Calculated properties

TiC (Fm-3m, #225), phosphorus interstitial defect, P takes a site of C and pushes that atom out, under 1 bar each of PH3 and H2, if no compound forms by PBEsol on rescaled r2SCAN geometries (remark: not checked against measurements; the lowest interstitial has a host atom off its site, which may take a high barrier to reach; in the undisturbed crystal it would dissolve less, bind to vacancies more strongly and perhaps move faster) => log₁₀ c<sub>eq</sub> (dissolved P atoms per host atom, T = 100 °C) -47.9, log₁₀ c<sub>eq</sub> (dissolved P atoms per host atom, T = 400 °C) -25.9, log₁₀ c<sub>eq</sub> (dissolved P atoms per host atom, T = 800 °C) -15.6
α-cristobalite SiO<sub>2</sub>(101) with a single-silanol density of 4.9 nm⁻², band of the C-N stretch of N bonded to C and Mo (mixed with the rock of CH3 bonded to C; skeletal bend at C bonded to three C and N; the lower in wavenumber of 2 such; one mode per cell) at the reacting site after the step O-H* + Mo(NtBu)2(NMe2)2 → O-Mo(NtBu)2(NMe2)* + HNMe2, 1.6 nm² cell by r2SCAN+rVV10 (remark: such values missed their lab check in r2SCAN+rVV10; the product may have lower forms) => harmonic normal-mode frequency 1207 cm^-1
reaction of adsorbed cyclo[C(CH<sub>2</sub>CH<sub>3</sub>)(O)CHCCHCH] with adsorbed O to adsorbed cyclo[C(CH<sub>2</sub>CH<sub>3</sub>)(O)CHCCCH] and OH on Ir(100) by rev-vdW-DF2 => C-H separation at the saddle point for the dissociating bond 1.39 angstrom, hydrogen-oxygen distance in the activated complex (bond being formed) 1.43 angstrom, magnitude of the TS imaginary frequency with the slab atoms held fixed 1586 cm^-1, net Bader charge on the adsorbate in the activated complex -1.47 e, zero-point energy correction to the forward activation energy -0.14 eV
Fd-3m diamond doped to a level of 2.8×10²¹/cm³ by replacing 1.56% of its C with As, periodic array of neutral dopants, at the undoped r2SCAN lattice, no spin-orbit coupling by TASK on r2SCAN geometries (remark: not checked against measurements) => Fermi energy measured from the bottom of the conduction band in the dopant-free host with as many added electrons and a uniform neutralizing background 0.440 eV
SiO<sub>2</sub>-covered Si(001) (model #3), Si atom (bonded to 3 O at 1.63 to 1.65 Å and 1 Si at 2.53 Å; 1.3 Å from the defect's centre; 4.6 Å into the amorphous SiO2 from the interface) at an O vacancy (charge 0; 5.6 Å into the amorphous SiO2 from the interface) in a stack by PBEsol ΔSCF on HSE06 geometries (remark: atoms' shifts narrowly missed their lab check; one small model of the interface; the frozen core made Si's shifts 12% too large in test molecules; includes this model's interface dipole) => silicon 2p core-electron binding energy relative to its average inside the Si with the defect absent 3.27 eV, initial-state component of the Si 2p binding-energy shift, referenced to the average peak position inside the pristine silicon 1.62 eV, total minus initial-state Si 2p binding energy shift, both relative to the interior average of the defect-free Si 1.65 eV
single adatom of Pd at a step of type A (square microfacet) on Ru(0001) by transition-state theory on r2SCAN+rVV10 with PBEsol's prefactor (remark: this method missed its lab check on barriers; the slab's magnetism may be an artefact) => hopping rate per path along the step edge, at its foot, at 25 °C 1100 s⁻¹, hopping rate per path along the step edge, at its foot, at 100 °C 91000 s⁻¹, hopping rate per path along the step edge, at its foot, at 250 °C 1.4e+07 s⁻¹, hopping rate per path along the step edge, at its foot, at 400 °C 2.4e+08 s⁻¹
adsorbate-free Al (111) facet, O atom (in CO; bonded to C) of the adsorbed product of the step CoCp(CO)2 → Co(C5H5)(CO)* + CO*, coverage 0.91 per nm² by PBEsol ΔSCF on r2SCAN+rVV10 geometries (remark: not checked against measurements; the product may have lower forms) => ΔE<sub>B</sub>(O 1s) + Φ(adsorbate-free surface), relative to gaseous (C5H5)Co(CO)2, O bonded to C -2.37 eV
formation of SiCl<sub>2</sub>SiCl<sub>3</sub>* and Cl* from Si<sub>2</sub>Cl<sub>6</sub>* on the Co/Si-terminated CoSi(100) slab at an initial coverage of 13.7 Si* per nm², 1.17 nm² cell by optB88-vdW//rev-vdW-DF2 (remark: the same calculation in rev-vdW-DF2 missed its lab check on clean surfaces' barriers; it binds differently on the clean surface) => transition-state destabilization relative to the clean surface, both energies referenced to the gas (positive = less stable) 1.31 eV
alpha-Al2O3 (R-3c), Nb on Al's site, charge -1, spin 3/2, about C3 symmetry, nucleus: Nb with 6 O at 2.11 to 2.16 Å, part of the defect and with the most spin by r2SCAN on HSE06 geometries (remark: transition-metal guests' couplings missed their lab check; the orbital term is left out, and may be large; in a test radical the isotropic part was over 25% off the all-electron value) => anisotropic hyperfine constant b of ⁹³Nb (A∥ = a + 2b) 0.55 MHz
reaction MoH2Cp2(g) + 6 O3(g) → Mo(s) + 8 CO2(g) + 2 CO(g) + 6 H2(g) by CCSD(T) with measured sublimation enthalpies => ΔH<sub>r</sub> at 298 K -46.90 eV
aqueous conversion of [Ce(C10H12N2O8)(OH)]²⁻ (roughly pentagonal bipyramidal, doublet, ligand bound by 2 amine N and 4 carboxyl O) to [Ce(C10H12N2O8)(OH)(H2O)]²⁻ (dodecahedral, doublet, ligand bound by 2 amine N and 4 carboxyl O), balanced by liquid water; ligand, in any protonation state: ethylenediaminetetraacetate by ωB97M-V/SMD//B3LYP-D4 with no outer waters (remark: not checked against measurements) => standard Gibbs energy change (ΔG°, 25 °C) 10.1 kJ mol⁻¹
amorphous HfO<sub>2</sub> bearing 6.7 fluorine atoms per square nanometer, O atom (bonded to H and C; donating an H bond to F) of intact adsorbed acetic acid, coverage 0.84 per nm² by r2SCAN+rVV10 (remark: one small patch, and a learned potential made the glass; the surface is metastable, as it has a lower form; at best metastable, as a reacted form is lower; a bond of the surface opens) => length of the O–H bond 1.00 angstrom, length of the O–C bond 1.30 angstrom, d(H···F) of the donated H-bond 1.56 angstrom, vertical offset Δz from the highest non-H atom of the pre-adsorption surface 0.6 angstrom